DFT results

## WSi₂ (tungsten silicide) [I4/mmm], V(W)
PBEsol + dilute-defect thermodynamics results
remark: the same calculation in r2SCAN missed its lab check on diffusion in compounds; may not be converged with the cell's size
effective defect formation energy E_f,eff from the local Arrhenius slope of concentration at 300 °C, stoichiometric compound: 2.00 eV
apparent defect formation energy at 300 °C, 0.2 at.% excess Si: 0.00 eV
apparent defect formation energy at 300 °C, 0.2 at.% excess W: 5.26 eV